SiC [P6₃mc, no. 186], Ge_Si at the C-core 90° Shockley partial in the basal plane, 4H polytype, Burgers vector 1/3⟨1-100⟩, line along ⟨11-20⟩, glide plane (0001), core structure: glide set, with the single-period reconstruction, one defect per 12.3 Å of line by HSE06 on r²SCAN geometries (remark: the same calculation in r2SCAN missed its lab check in Si) -> defect–dislocation binding energy for q = 0, positive for attraction 0.26 eV